Calculations on Hf2Cr3Si (P63/mmc) with r2SCAN yield a colour CIELAB (L*) of 81, a colour CIELAB (a*) of -1, a colour CIELAB (b*) of 4 and a colour CIELAB (C*) of 4.

With r2SCAN+rVV10, we obtain for Y5Te5Se2 (C2/m) a colour CIELAB (L*) of 59, a colour CIELAB (a*) of 0.00, a colour CIELAB (b*) of -11 and a colour CIELAB (C*) of 11.

With r2SCAN, we obtain for Mo5C2 (C2/c) a colour CIELAB (L*) of 80, a colour CIELAB (a*) of 2, a colour CIELAB (b*) of 0.00 and a colour CIELAB (C*) of 2.

Calculations on Bi8Te3 (R-3m) with r2SCAN+rVV10 yield a colour CIELAB (L*) of 88, a colour CIELAB (a*) of -2, a colour CIELAB (b*) of -4 and a colour CIELAB (C*) of 4.

With r2SCAN, we obtain for WNiPt3 (C2/c) a colour CIELAB (L*) of 83, a colour CIELAB (a*) of 0.00, a colour CIELAB (b*) of -1 and a colour CIELAB (C*) of 1.

With r2SCAN, we obtain for Mg3Pt2 (Immm) a colour CIELAB (L*) of 73, a colour CIELAB (a*) of 5, a colour CIELAB (b*) of -3 and a colour CIELAB (C*) of 6.

Calculations on Ca2PtIn3 (P63/mmc) with r2SCAN yield a colour CIELAB (L*) of 80, a colour CIELAB (a*) of -2, a colour CIELAB (b*) of 1 and a colour CIELAB (C*) of 2.

With r2SCAN, we obtain for Ta3VCr8 (P3m1) a colour CIELAB (L*) of 83, a colour CIELAB (a*) of -1, a colour CIELAB (b*) of 0.00 and a colour CIELAB (C*) of 1.

With r2SCAN, we obtain for GaNbS2 (P-6m2) a colour CIELAB (L*) of 74, a colour CIELAB (a*) of -3, a colour CIELAB (b*) of 1 and a colour CIELAB (C*) of 3.

Calculations on IrPtB (P21/m) with r2SCAN yield a colour CIELAB (L*) of 83, a colour CIELAB (a*) of 1, a colour CIELAB (b*) of 9 and a colour CIELAB (C*) of 9.

With r2SCAN, we obtain for Th3Pd4 (R-3) a colour CIELAB (L*) of 76, a colour CIELAB (a*) of 1, a colour CIELAB (b*) of 6 and a colour CIELAB (C*) of 6.

Calculations on Ag3ZnAl2 (Imma) with r2SCAN yield a colour CIELAB (L*) of 89, a colour CIELAB (a*) of 1, a colour CIELAB (b*) of 4 and a colour CIELAB (C*) of 4.

With r2SCAN, we obtain for EuBe13 (Fm-3c) a colour CIELAB (L*) of 77, a colour CIELAB (a*) of 0.00, a colour CIELAB (b*) of 7 and a colour CIELAB (C*) of 7.

With r2SCAN, we obtain for cubic titanium carbide a colour CIELAB (L*) of 74, a colour CIELAB (a*) of 2, a colour CIELAB (b*) of -1 and a colour CIELAB (C*) of 2.

Calculations on BaScF6 (R-3m) with r2SCAN yield a colour CIELAB (L*) of 14, a colour CIELAB (a*) of 1, a colour CIELAB (b*) of -6 and a colour CIELAB (C*) of 6.

Calculations on TaFe4Co (F-43m) with r2SCAN yield a colour CIELAB (L*) of 82, a colour CIELAB (a*) of -4, a colour CIELAB (b*) of 8 and a colour CIELAB (C*) of 9.

With r2SCAN, we obtain for HfTiCoCu (F-43m) a colour CIELAB (L*) of 72, a colour CIELAB (a*) of 1, a colour CIELAB (b*) of 9 and a colour CIELAB (C*) of 9.

Calculations on Ca5Ni4 (C2/m) with r2SCAN yield a colour CIELAB (L*) of 77, a colour CIELAB (a*) of 1, a colour CIELAB (b*) of -1 and a colour CIELAB (C*) of 2.

With r2SCAN, we obtain for Ti6Be23 (Fm-3m) a colour CIELAB (L*) of 78, a colour CIELAB (a*) of 1, a colour CIELAB (b*) of -2 and a colour CIELAB (C*) of 2.

With r2SCAN, we obtain for SrLa2Ag2 (P4/mbm) a colour CIELAB (L*) of 80, a colour CIELAB (a*) of 0.00, a colour CIELAB (b*) of 11 and a colour CIELAB (C*) of 11.

With r2SCAN, we obtain for MnPdAu2 (P4/mmm) a colour CIELAB (L*) of 78, a colour CIELAB (a*) of 0.00, a colour CIELAB (b*) of 5 and a colour CIELAB (C*) of 5.

Calculations on BaIrIn5 (P4/mmm) with r2SCAN yield a colour CIELAB (L*) of 83, a colour CIELAB (a*) of 1, a colour CIELAB (b*) of 8 and a colour CIELAB (C*) of 8.

With r2SCAN, we obtain for YScPd6 (P4/mmm) a colour CIELAB (L*) of 79, a colour CIELAB (a*) of -1, a colour CIELAB (b*) of -9 and a colour CIELAB (C*) of 9.

With r2SCAN, we obtain for Ni9Sn2Sb (P4/mmm) a colour CIELAB (L*) of 83, a colour CIELAB (a*) of 0.00, a colour CIELAB (b*) of 13 and a colour CIELAB (C*) of 13.